First-principles data

With DFT-PBEsol, we obtain for Ti on the Zr site (site 1 of 3) in ordered Hf0.25Zr0.75N (space group #164) (16.7% Ti doping) a near-Fermi-level density of states (DOS, window half-width ≈ 0.4 eV) of 0.274 states/eV per atom.